DFT results

We ran r2SCAN+rVV10//rev-vdW-DF2 on Ru(MeCp)2 adsorbed on Ru(0001) precovered with 10.1 H per nm² (in-plane cell area 1.59 nm²) (remark: the same calculation in rev-vdW-DF2 missed its lab check on clean surfaces; the search may have missed a lower arrangement of the layer) and found that its adsorption energy (negative if bound) is -1.45 eV and its change in adsorption energy from the clean surface (positive if weaker) is 0.19 eV.
We ran r2SCAN+rVV10//rev-vdW-DF2 on the Si₂H₆ adsorbate on a tetragonal WSi₂(112) slab with Si termination and a pre-existing O adlayer of 12.9 atoms nm⁻² (in-plane cell area 1.24 nm²) (remark: the same calculation in rev-vdW-DF2 missed its lab check on clean surfaces; the surface itself rearranges; may include a further rebuilding of the surface) and found that its adsorption energy (negative if bound) is -0.66 eV.
We ran HSE06-D3//r2SCAN+rVV10 on SiF₄ on GaN(0001) where each top Ga atom carries either NH₂ (three in four) or NH₃ (one in four) (molecular adsorption, coverage 0.95 nm⁻²) (remark: not checked against measurements; the slab has an unscreened polarization field) and found that its adsorption energy (negative if bound) is -0.30 eV.
We ran rev-vdW-DF2 on adsorbed RhF₆ on Rh(111) with preadsorbed CH₃ at 6.0 per nm² (in-plane cell area 1.01 nm²) (remark: this method missed its lab check on clean surfaces; the search may have missed a lower arrangement of the layer) and found that its adsorption energy (negative if bound) is -4.90 eV and its change in adsorption energy from the clean surface (positive if weaker) is -0.82 eV.
We ran ωB97M-V//r2SCAN+rVV10 on HBr adsorbed on hydroxylated MgO(111), with 13.1 bridging OH per nm² (coverage 1.09 per nm², intact) (remark: not checked against measurements; at best metastable, as a reacted form is lower in r2SCAN+rVV10) and found that its adsorption energy (negative if bound) is -0.20 eV.
We ran r2SCAN+rVV10//rev-vdW-DF2 on IrCl(CO)3 adsorbed on Ir(111) precovered with 5.8 NH per nm² (1.03 nm² cell) (remark: the same calculation in rev-vdW-DF2 missed its lab check on clean surfaces; a bond is so stretched that an adsorbate may be little more than its pieces; the layer rearranges into a higher form than its reference, and a lower one may exist) and found that its adsorption energy (negative if bound) is -3.38 eV.
When HF adsorbed on Al/Cu-terminated θ-CuAl2(101) is calculated with optB88-vdW//rev-vdW-DF2 (remark: the same calculation in rev-vdW-DF2 missed its lab check), the adsorption energy (negative if bound) is -0.27 eV.
We ran ωB97M-V//r2SCAN+rVV10 on RuCp2 adsorbed on bare α-Al2O3(1-102) (coverage 0.82 per nm², intact) (remark: not checked against measurements) and found that its adsorption energy (negative if bound) is -0.89 eV.